{"formula": "antiparallel (AP) bilayer ZrSe2 at 50% of the sliding displacement from AbC/AcB to AbC/BaC", "case": "sites lettered from the bottom, anions in capitals, in an applied vertical field D/ε0, positive upward, atoms held fixed", "xc": "r2SCAN+rVV10", "remark": "not checked against measurements", "relative energy ΔE at -2 V/nm (reference: AbC AcB stacking) [meV per unit cell]": 12.10, "relative energy ΔE at -1 V/nm (reference: AbC AcB stacking) [meV per unit cell]": 12.61, "relative energy ΔE at -0.4 V/nm (reference: AbC AcB stacking) [meV per unit cell]": 12.89, "relative energy ΔE at 0 V/nm (reference: AbC AcB stacking) [meV per unit cell]": 13.07, "relative energy ΔE at 0.4 V/nm (reference: AbC AcB stacking) [meV per unit cell]": 13.24, "relative energy ΔE at 1 V/nm (reference: AbC AcB stacking) [meV per unit cell]": 13.49}